According to r²SCAN-D4//ωB97X-D3(BJ), the dissociation of an isolated RuO2Br molecule into RuOBr and O⁻ upon capture of a free electron (remark: not checked against measurements; a ground state's spin is unsure) has a thermochemical threshold energy at 0 K of 3.86 eV.
At the r²SCAN-D4//ωB97X-D3(BJ) level, the post-reaction complex of the ligand exchange MoOCl4 + AlH(CH3)2 → MoH(O)Cl3 + Al(CH3)2Cl in the gas phase (singlet spin state) (remark: not checked against measurements) shows an enthalpy at 298 K relative to the separated reactants of -168.4 kJ/mol.
At the DD-r²SCAN level, Pt in an interstitial position in 4H-SiC (total spin moment of 1 μB in the +1 charge state and 0 μB in the 0 charge state) shows a mass-weighted displacement ΔQ between the charge states (+1/0) of 2.08 amu^½ Å and a largest displacement of an atom between the charge states (+1/0) of 0.17 Å.
At the r²SCAN + Landauer transport level, the Cu(fcc)/Ru(hcp) interface with (111)/(0001) orientation (lower crystal first, 13:12 ratio of surface cells, max. strain 1.4%, 16° between close-packed directions of adjacent crystals) (remark: this method missed its lab check; an idealized interface) shows a specific resistance of 1.05 fΩ m², a mean electron reflection probability (incident from the lower Cu) of 49.6 %, a mean electron reflection probability (incident from the upper Ru) of 67.7 % and a Landauer conductance per area of 0.5593 ×10¹⁵ S/m².
According to r²SCAN+rVV10, the etch step (*O)3Si(CH3) + H(g) → (*O)3Si(CH2•) + H2(g) (H• taking H) on (101) surface of α-cristobalite SiO2 with a single-silanol density of 4.9 nm⁻² (1.63 nm² slab model) (remark: charges from the smooth valence density) has a Bader charge of the reacting C atom at the transition state of -0.81 e.
According to LDA on r²SCAN+rVV10 geometries, a ferroelectric Pca2_1 Hf0.5Zr0.5O2(111) film sandwiched between Ru(0001) electrodes under short-circuit conditions (6 cation planes thick, ordered alloy, hcp Ru strained to fit the film, abrupt single-domain model, polarization counted from cubic fluorite, with 1 O added for each outermost cation at its top interface, polarized away from the top interface) (remark: not checked against measurements; includes any change in the interface's reconstruction) has an energy change from the stoichiometric interface (relative to O2 at 0 K, uncorrected) of -2.59 eV per O added.
At the HSE06 on r²SCAN geometries level, a Ga atom (bonded to 5 O; 3.06 Å from the defect) at interstitial H (charge +1; as a hydroxyl; nearest metals Ga at 2.5 Å, Ga at 2.7 Å, Ga at 2.8 Å, Ga at 2.8 Å and Ga at 2.8 Å) in amorphous Ga2O3 (remark: such values missed their lab check; a learned potential made the glass; the sign means little, as η is near 1) shows a quadrupole coupling C_Q of ⁷¹Ga of 11.1 MHz.
According to DD-PBE0, interstitial O in amorphous In-Zn oxide (In:Zn = 1:3) (at a site where it rests at charge 0 as a peroxide ion, with O bonded to Zn at 1.98 Å, In at 2.18 Å, and O bonded to Zn at 1.94 Å, Zn at 2.08 Å, In at 2.27 Å) (remark: a learned potential made the glass; not checked against measurements, and a related check on crystals missed; a single hole may be bound too weakly; one site in one model; includes a lasting rearrangement of the glass) has a transition level below conduction band (0/-1) of 0.59 eV and a transition level above valence band (0/-1) of 2.19 eV.
According to ωB97X-D3(BJ), gaseous SiH2ClSiClF2 has a dipole moment of 1.61 D.
At the RPBE level, MgO [Fm-3m] ([111] tensile deformation with full transverse and shear relaxation) shows a true tensile stress (at 1% tensile strain) of 3.11 GPa, a true tensile stress (at 2.5% tensile strain) of 7.73 GPa, a true tensile stress (at 5% tensile strain) of 15.2 GPa, a true tensile stress (at 7.5% tensile strain) of 22.3 GPa, a true tensile stress (at 10% tensile strain) of 28.9 GPa and a true tensile stress (at 12.5% tensile strain) of 35.1 GPa.
At the PBEsol ΔSCF on r²SCAN+rVV10 geometries level, a C atom (bonded to H, 2 C and N; one of 2 alike) of intact adsorbed SiH3(NiPr2) on bare, unpassivated (0001) surface of the α polymorph of Al2O3 (adsorbate coverage of 0.73 per nm²) (remark: not checked against measurements; at best metastable, as a reacted form is lower) shows a core-level C 1s binding-energy shift (relative to C bonded to H, N and 2 C in gaseous SiH3(NiPr2)) of -0.25 eV.
According to HSE06, Mn-doped tetragonal (P42/nmc) ZrO2 with Mn on 3.12% of cation sites and compensating vacancies on 1.56% of O sites (zero stress, one Zr31MnO63 special quasirandom structure (SQS)) (remark: not checked against measurements) has a mean optical permittivity of 4.70.
At the ωB97X-D3(BJ) level, the gas-phase ligand exchange MoO2I2 + Zn(C2H5)2 → MoO2(C2H5)I + Zn(C2H5)I shows an activation entropy at 298 K and 1 bar (from separated reactants, singlet path) of -194.2 J/(mol K) and a zero-point contribution to the activation enthalpy (from separated reactants, singlet path) of 2.8 kJ/mol.
According to ωB97X-D3(BJ), gaseous MoBr2(CO)4 (name: dibromotetracarbonylmolybdenum) has a Hirshfeld charge on the Mo atom of 0.30 e, a Hirshfeld charge on each Br atom of -0.24 e, a Hirshfeld charge on each carbonyl ligand of 0.05 e, a Hirshfeld spin population on the Mo atom of 1.35, a Hirshfeld spin population on each Br atom of 0.21 and a Hirshfeld spin population on each carbonyl ligand of 0.05.
At the ωB97M-V//ωB97X-D3(BJ) level, the gas-phase dissociative ionization e⁻ + GeCl2(OMe2) → GeCl2 + Me2O⁺ + 2 e⁻ (remark: not checked against measurements) shows a thermochemical threshold energy at 0 K of 10.42 eV.
According to r2SCAN, a Ga atom (neighbours O at 1.80, 1.82, 1.84 and 1.93 Å; nearest metal In at 2.98 Å; 2.61 Å from the defect) at interstitial H (charge 0; as H on metal; nearest metals Zn at 1.8 Å, Ga at 2.1 Å, Ga at 2.4 Å, Ga at 2.6 Å and Ga at 3.3 Å) in a-InGaZnO4 obtained at a quenching rate of 3 K ps⁻¹ (remark: a learned potential made the glass; the structure isn't a minimum in HSE06; this method's Ga and In couplings were 30 to 70% too small in two measured radicals; the isotropic part lacks core polarization; this form is never the stable one in HSE06) has an isotropic ⁶⁹Ga hyperfine coupling of -22.6 MHz, a principal ⁶⁹Ga hyperfine value (smallest in size) of -21.9 MHz, a principal ⁶⁹Ga hyperfine value (middle in size) of -22.6 MHz and a principal ⁶⁹Ga hyperfine value (largest in size) of -23.3 MHz.
At the r²SCAN+rVV10//rev-vdW-DF2 level, NH2NH(ads) → NH2N(ads) + H(ads) on the Mo(111) surface (remark: not checked against measurements) shows a reaction energy (each species adsorbed separately) of -0.33 eV.
According to ωB97M-V/SMD//B3LYP-D4, the aqueous cleavage of the Si-O bond of Si(C3H7)(OH)2-OSiH3 (a cluster model of a low-k film or a silane's monolayer) by HF with H3O⁺ (3 further explicit waters, etchant at 1 mol/L, its parts already together, associative path) (remark: this method missed its lab check; the change with temperature is unreliable) has a Gibbs energy barrier at 80 °C (largest rise from the reactants or any minimum reached first) of 78.8 kJ/mol and a log10 of the Eyring rate per bond in s⁻¹ (80 °C, 1 mol/L of preassociated etchant) of 1.2.
At the r2SCAN level, a substitutional Pt atom adjacent to H in an interstitial position in diamond cubic Si [Fd-3m] (charge +1, Cs symmetry, local vibrational mode: the highest of 2, mainly a stretch of Pt-H) (remark: the structure may be metastable in r2SCAN; may depend on the cell's size and k-points) shows a harmonic wavenumber of 1769 cm-1 and a harmonic wavenumber (D in place of the defect's H) of 1255 cm-1.
According to HISS, interstitial H in non-crystalline Ga-Zn oxide of metal ratio Ga:Zn = 1:1 (mean across sites) (remark: a learned potential made the glass; not checked against measurements; in r2SCAN it would probably ionise first at some sites; a larger cell would probably lower r2SCAN's barrier at some sites) has a lowest single-hop barrier (charge -1, from H on metal to a hydroxyl) of 1.66 eV.
At the r²SCAN+rVV10 level, a fluorine-terminated rutile SnO2(110) slab (4.7 on-top and 4.7 bridge-site F per nm²) that has adsorbed 6.2 HF per nm² (A = 1.29 nm² per surface cell) (remark: a rebuilt layer, which a real surface needn't reach; from a provisional projection; sensitive to the slab's thickness) shows a mean H-O ICOHP (added H bonded to 1 O) of -8.77 eV and a mean H-O bond order ICOBI (added H bonded to 1 O) of 0.69.
According to HSE06-D3(BJ) on r²SCAN+rVV10 geometries, one Cl2 molecule on free-standing monolayer h-BN with a triangular nine-atom hole (six B and three N) whose 9 rim atoms each carry one H (remark: r2SCAN+rVV10 missed its lab check on the few such cases measured; the gas may also react with the sheet) has an adsorption energy (in its physisorption well, negative if bound) of -0.280 eV.
At the r²SCAN-D4/SMD//B3LYP-D4 with no outer waters level, the aqueous conversion of [AsO(OH)3] (tetrahedral, singlet) to [As(OH)5] (trigonal bipyramidal, singlet) (balancing H2O in the liquid state) (remark: not checked against measurements) shows a standard Gibbs energy change at 25 °C of 11.0 kJ/mol.
At the ωB97X-D3(BJ) level, the gas-phase silylation reaction RhCl(PF3)2 + Si2H6 → Rh(SiH3)(PF3)2 + SiH3Cl shows a transition-state entropy at 298 K and 1 bar (relative to the separated reactants, singlet path, step 2 of 2) of -176.9 J/(mol K) and a zero-point contribution to the transition-state enthalpy (relative to the separated reactants, singlet path, step 2 of 2) of 5.3 kJ/mol.